Task: estimate the HSE06 result for the (110) surface plane of cubic Rb2NaRuF6 (Fm-3m) (film thickness 9.0 Å).
Answer: calculated electronic band gap 2.11 eV

Task: estimate the SCAN+rVV10 result for substitutional Ba on the Cs site in hexagonal CsCaAt3 (P63/mmc) (1 out of 6) (remark: doubtful: the moment doesn't fit the electron count, so bands are partly filled on this k-mesh).
Answer: net magnetic moment of the simulation cell (spin only) 0.750 μ_B and largest on-site spin moment 0.085 μ_B

Q: What does HSE06 give for Pb4Cd2Te5Se (C2/m) (remark: doubtful: the cell and its end members may not have kept one structure)?
A: The alloy formation enthalpy from the Immm parent compounds Pb2CdSe3 and Pb2CdTe3 is 6.231 meV/atom.

Task: estimate the PBEsol result for the (110) surface plane of tetragonal RbAgC2 (P4/mmm) (film thickness 9.5 Å).
Answer: IP 4.98 eV